We ran r²SCAN on the Nb_Hf defect in monoclinic hafnium oxide [P21/c, #14] (charge +1) and found that its smallest eigenvalue of the on-site force-constant matrix of Nb is 28.1 eV/Å², its Nb self-force constant in the principal direction of intermediate stiffness is 28.6 eV/Å² and its largest eigenvalue of the on-site force-constant matrix of Nb is 30.0 eV/Å².
When the Nb_Ga defect in monoclinic gallium oxide (octahedral Ga site, charge +2) is calculated with GGA-PBEsol, the smallest eigenvalue of the on-site force-constant matrix of Nb is 23.5 eV/Å², the Nb self-force constant in the principal direction of intermediate stiffness is 27.3 eV/Å² and the largest eigenvalue of the on-site force-constant matrix of Nb is 33.6 eV/Å².
We ran r²SCAN on the Nb_Si defect in zinc-blende Ge0.5Si0.5 [F-43m, #216] (ordered model, charge -1, 2 unpaired electrons) and found that its direction-independent on-site spring constant k of niobium is 14.1 eV/Å².
When Nb on Zn's site in wurtzite ZnO [P63mc] (charge +3) is calculated with r²SCAN, the smallest eigenvalue of the on-site force-constant matrix of Nb is 37.4 eV/Å², the Nb self-force constant in the principal direction of intermediate stiffness is 43.2 eV/Å² and the largest eigenvalue of the on-site force-constant matrix of Nb is 43.2 eV/Å².
We ran HSE on the Nb_Sn defect in rutile tin dioxide [P42/mnm, #136] (charge +1) and found that its smallest eigenvalue of the on-site force-constant matrix of Nb is 18.9 eV/Å², its Nb self-force constant in the principal direction of intermediate stiffness is 24.0 eV/Å² and its largest eigenvalue of the on-site force-constant matrix of Nb is 32.6 eV/Å².
When the Nb_Si defect in silicon (Si) (charge -1, 2 unpaired electrons) is calculated with HSE (remark: from a small supercell, whose images affect the defect strongly), the direction-independent on-site spring constant k of niobium is 13.8 eV/Å².
We ran r²SCAN on the Nb_Zn defect in indium gallium zinc oxide (ZnInGaO4) [R3m, #160] (ordered model, charge +3) and found that its smallest eigenvalue of the on-site force-constant matrix of Nb is 35.7 eV/Å², its Nb self-force constant in the principal direction of intermediate stiffness is 44.2 eV/Å² and its largest eigenvalue of the on-site force-constant matrix of Nb is 44.2 eV/Å².
When the Nb_C defect in 4H-silicon carbide [P63mc, #186] (4H polytype, quasi-cubic (k) C site, charge +1, Nb relaxed off the site) is calculated with GGA-PBEsol (remark: from a small supercell, whose images affect the defect strongly), the smallest eigenvalue of the on-site force-constant matrix of Nb is 18.2 eV/Å², the Nb self-force constant in the principal direction of intermediate stiffness is 28.1 eV/Å² and the largest eigenvalue of the on-site force-constant matrix of Nb is 36.6 eV/Å².
When the Nb_Ga defect in gallium nitride (GaN) (charge +2) is calculated with GGA-PBEsol (remark: from a small supercell, whose images affect the defect strongly), the smallest eigenvalue of the on-site force-constant matrix of Nb is 30.9 eV/Å², the Nb self-force constant in the principal direction of intermediate stiffness is 34.9 eV/Å² and the largest eigenvalue of the on-site force-constant matrix of Nb is 34.9 eV/Å².